compound & system & functional & remark & shift on doping of the fourth-lowest level into which the conduction band edge splits (majority spin) [eV] & spectral weight of the fourth-lowest level into which the conduction band edge splits (majority spin) [%] \\
\hline
GaAlAs2 (space group P-4m2) in which O replaces 3.12% of the As atoms (6.8×10²⁰ cm⁻³) & ordered alloy, periodic neutral dopants, undoped r2SCAN lattice, site symmetry m, no SOC & TASK on r2SCAN geometries & not checked against measurements; another form is close in energy, and other methods may prefer it & 0.152 & 18 \\